Calculations on KInCl<sub>3</sub> [R3, no. 146] (+0.5% (0001) biaxial strain) with GGA-PBEsol yield an ε<sub>s</sub> of 10.1. Calculations on NaBiTe<sub>2</sub> [R-3m, no. 166] with r²SCAN yield a mass per unit volume of 6.125 g/cc, a mean distance to the closest neighbouring atom of 3.183 angstrom, an a-axis lattice constant of 4.483 angstrom, a length of lattice vector c of 22.76 angstrom and a mean Na-site bond distance (CN = 6) of 3.264 angstrom. With r²SCAN, we obtain for ScRhGa5 [P4/mmm] (remark: without LO-TO splitting) a maximum zone-center phonon frequency (no LO-TO splitting) of 265 1/cm. Calculations on AgAuAs2O4 [Pm] with GGA-PBEsol yield a mass per unit volume of 7.604 g/cc, a mean distance to the closest neighbouring atom of 1.909 angstrom, an a-axis lattice constant of 5.631 angstrom, a b of 3.054 angstrom, a length of lattice vector c of 6.689 angstrom and a conventional-cell β of 100.0 °. Calculations on zinc hexafluorozirconate [R-3, no. 148] with HISS yield an average volume per atom of 16.3 Å³/atom. Calculations on NbWV<sub>2</sub>Ge<sub>2</sub> [P4mm, no. 99] with HSE yield a formation energy from the elements of -0.32 eV atom⁻¹. Calculations on Hf<sub>2</sub>SiGeO<sub>8</sub> [I-4m2, no. 119] with DFT-LDA (remark: doubtful: it includes the strain energy of another functional's geometry) yield a formation energy from the elements of -3.31 eV atom⁻¹. Calculations on BaHBrCl [Pm, no. 6] with r²SCAN yield a frequency of the lowest Γ-point optical mode (negative values denote imaginary frequencies) of 46.76 1/cm. With MACE-MPA-0 (machine-learned potential), we obtain for ZrTiGe [P-62m] a formation energy from the elements of -0.76 eV atom⁻¹. Calculations on Au<sub>2</sub>SiSe<sub>3</sub> [Cc, no. 9] with GGA-PBEsol yield a computed band gap of 0.96 eV. When ZnTe (cubic, F-43m) is measured, the density is 5.636 g/cm³ (single crystal, 298 K). With r²SCAN, we obtain for zinc telluride [P6<sub>3</sub>mc, no. 186] a mass per unit volume of 5.608 g/cc, a mean distance to the closest neighbouring atom of 2.646 angstrom, an a-axis lattice constant of 4.320 angstrom, a length of lattice vector c of 21.22 angstrom and a mean Te-site bond distance (CN = 4) of 2.648 angstrom. Calculations on TiGeSi<sub>2</sub>O<sub>8</sub> [Immm, no. 71] ((001) biaxial strain, ε<sub>∥</sub> = +1.6%, ε<sub>⊥</sub> = 0) with GGA-PBEsol yield a strain energy E<sub>s</sub> of 10.60 meV atom⁻¹ and a mean biaxial stress (tension positive) of 11.52 GPa.